Compound, Case, Method, Remark, "Eb (>0 bound) vs. interstitial F at 4.7 Å in a-Si3N4, EF at mid-gap of Al0.25Ga0.75N [eV]", "Binding energy of F relative to an interstitial F 4.7 Å into the amorphous Si3N4, EF at the conduction-band minimum of Al0.25Ga0.75N (positive = bound) [eV]"
an N dangling bond (backed by two Si and one Ga) with added F near the interface of Si3N4 on the polar faces of Al0.25Ga0.75N, "1.4 Å into the amorphous Si3N4 from interface 1, the metal face, (0001), of Al0.25Ga0.75N against Si3N4", DFT (r2SCAN), "one site in one model; the site was built around H, so may be tight; a lower structure may be missing; the passivant doesn't stay bonded at the defect; the defect moves or rebonds away from this site; not checked against measurements", -1.25, -2.02